DFT results

compound & space group & case & theory & remark & result \\
\hline
BaTa4O6 & P4/mmm & - & SevenNet-l3i5 (machine-learned potential) & - & volume per atom 13.5 Å³ per atom \\
RhCo3Ir5 & Imm2, #44 & - & DFT-PBEsol & doubtful & total magnetic moment per atom 0.12 μB per atom \\
MgCd4S5 & I-4m2 & (100) surface, 8.2 Å film & PET-OMat-S+D3(BJ) (machine-learned potential) & - & surface formation energy 0.59 J m⁻² \\
ZnAl5S8 & F-43m, #216 & P incorporated on the S sublattice (PS) (next to 3 Al and 1 Zn), 1 in 32 & DFT-HSE06 & doubtful & energy of substitution 0.30 eV \\
SrAuP & I-4m2 & neutral P-on-Au antisite, 30-atom cell, from the pure elements & SOGGA & doubtful: it includes the strain energy of another functional's geometry & E_f 0.56 eV \\
Cd2ZnSeTe2 & Cm, #8 & - & Stillinger-Weber (force field) & without LO-TO splitting & highest optical phonon frequency at Γ 293 cm⁻¹ \\
marcasite-type RuN2 & - & (100) facet, 4.1 Å film & DFT-HSE06 & - & electronic density of states near the Fermi level (within about 0.2 eV) 0.325 states/eV per atom \\
Pd7Cu4Ga & P-3m1 & - & DFT-PBEsol & without LO-TO splitting & highest optical phonon frequency at Γ 244 cm⁻¹ \\
CrIr2Ru3 & Amm2, #38 & - & MACE-MPA-0 (machine-learned potential) & - & shear modulus (VRH average) 191.4 GPa; aggregate Young's modulus Y (VRH) 484.6 GPa; highest zone-center phonon frequency of the computed cell 256.3 cm⁻¹; energy relative to the composition-weighted average of CrRu5 and CrIr5 in their Amm2 forms -42.44 meV atom⁻¹; polycrystalline Poisson's ratio ν (Hill average) 0.266; polycrystalline longitudinal sound velocity 6.368 km/s \\
Zr6C5O & C2/m, #12 & B incorporated on the C sublattice (BC) (site 1 of 3), 1 in 20 & DFT-r2SCAN & - & energy of substitution 1.13 eV \\
HfRh2Ga & P4/mmm, #123 & Au incorporated on the Rh sublattice (AuRh), 1 in 16 & r2SCAN+SOC & - & electronic density of states near the Fermi level (within about 0.4 eV) 0.501 states/eV per atom \\
SrAg2GeS3Se & P1, #1 & - & DFT-r2SCAN & - & unit cell dimension a 6.221 Å; b lattice parameter 6.252 Å; unit-cell parameter c 6.254 Å \\
SnSi2 & P2/m, #10 & neutral Si-site vacancy (VSi) (site 4 of 4), 24-atom cell & DFT-r2SCAN & - & average outward breathing displacement of the defect's nearest neighbours -0.419 Å; maximum host-atom displacement Δr_max 1.623 Å \\
Y4AuGaO & P2_1/m, #11 & neutral Y-site vacancy (VY) (next to 1 Au and 1 O), 28-atom cell, from the pure elements & DFT-r2SCAN & - & E_f 2.96 eV \\
ThCu2P2 & P-3m1, #164 & - & DFT-HSE06 & - & calculated lowest direct bandgap 1.104 eV \\
Pd8Au3 & C2/m, #12 & Li incorporated on the Au sublattice (LiAu) (next to 12 Pd), 1 in 9 & DFT-r2SCAN & - & energy of substitution -0.79 eV \\
La6PSb5 & C2/m, #12 & (010) facet, 6.8 Å film & DFT-r2SCAN & - & surface formation energy 1.04 J m⁻² \\
SrCuAs & P6_3/mmc, #194 & (11-20) facet, 6.3 Å film & DFT-r2SCAN & - & E_vac − E_VBM 3.81 eV \\
In3GaSe3S & Pm, #6 & 2D sheet, 1 layer & r2SCAN+D4 & - & cleavage energy E_cl 0.22 J m⁻² \\
LaCuNiGe2 & Cmme, #67 & Al incorporated on the Ge sublattice (AlGe) (5-fold site), 1 in 12 & DFT-r2SCAN & - & unit cell dimension a 5.972 Å; b lattice parameter 5.990 Å; unit-cell parameter c 9.834 Å; mean distance between the dopant and its 5 nearest neighbours 2.502 Å; volume change per atom 0.395 % \\
wolframite-type InNbO4 & - & Cd incorporated on the In sublattice (CdIn), 1 in 4 & DFT-PBEsol & - & energy of substitution 3.06 eV \\
FeGa3 & P4_2/mnm, #136 & Na incorporated on the Ga sublattice (NaGa) (3-fold site), 1 in 24 & PET-OMat-S (machine-learned potential) & - & energy of substitution 1.83 eV \\
Zr3NbO & R-3m, #166 & F incorporated on the O sublattice (FO), 1 in 7 & DFT-HSE06 & - & energy of substitution 2.44 eV \\
BeHg4Te5 & - & thin (010)-oriented layer, about 9 Å thick (on the ordered crystal's own axes), with Se for the outermost Te & DFT-r2SCAN & - & E_vac − E_VBM 5.42 eV \\